Calculations on a pair of substitutional aluminum (replacing copper) and interstitial boron atoms in Cu (space group Fm-3m) (supercell, N_sites = 108) with r²SCAN (remark: not checked against measurements; the lone B has another site of nearly the same energy; may not be converged with the k-mesh) yield an E_b of the most stable configuration found (E_b > 0 for attraction) of 0.008 eV.